[r2SCAN meta-GGA] bcc V, Sn substitutional (Sn_V), 1/32 substitution: lattice constant a = 3.000 Å, mean distance from the doped site to its 8 nearest neighbours = 2.731 Å, change in volume per atom = 1.698 %
[HISS] (0 1 0) EuIrSn2 surface [Cmcm], 5.5-Å-thick slab: magnetic moment = 1.73 μB per atom